First-principles data

According to r2SCAN meta-GGA, AlIn₃PAs₃ [Amm2, orthorhombic] (remark: doubtful: it includes the strain energy of another functional's geometry) has an In₄PAs₃–Al₄PAs₃ mixing energy (Amm2 endmembers as reference) of 10.43 meV per atom.